Simulation summary

V5Cu(010) slab (space group No. 65), 6.0 Å thick film by PBEsol -> electronic DOS in a window of about ±0.2 eV centered on the Fermi energy 1.881 states/eV per atom
tetragonal AgInS2, W_In, site fraction 1/8 by HSE06 (remark: doubtful: it includes the strain energy of another functional's geometry) -> substitution energy 3.0 eV